Computed values

Task: estimate the r2SCAN+rVV10 result for Ba₃SbTe (space group P3m1).
Answer: formation energy -1.37 eV per atom